DFT (PBEsol) gives the band of the torsion of OH bonded to Hf (the higher in wavenumber of 2 such; one mode per cell) at the reacting site after the step O-Hf(C5H5)(NMe2)(OH)* + H2O → O-Hf(C5H5)(OH)2* + HNMe2 (earlier: HfCp(NMe2)3 binds at O-H and loses NMe2 as HNMe2, then H2O replaces the grafted group's NMe2 with OH, releasing HNMe2) on α-cristobalite SiO2(101) surface with 4.9 single silanol groups per nm² (1.6 nm² cell) (remark: not checked against measurements; the product may have lower forms; less sure, as it couples to atoms that were held; rough, from few k-points) an infrared intensity (per cell, summed over both in-plane directions) of 49 km/mol.